OH-terminated m-HfO2(001) (7.6 bridging OH nm⁻²), Cl atom (in CH3AlCl; bonded to Al, and to Hf of the surface; accepting an H bond from O) of the adsorbed product of the step O-H* + AlMe2Cl → O-AlMeCl* + CH4, 0.95 nm⁻² coverage by HSE06 ΔSCF on r2SCAN+rVV10 geometries (remark: its lab check passed, but had no case like this; the product may have lower forms) -> BE(Cl 2p3/2) relative to E_vac of the surface prior to adsorption (single-line experimental calibration) 203.63 eV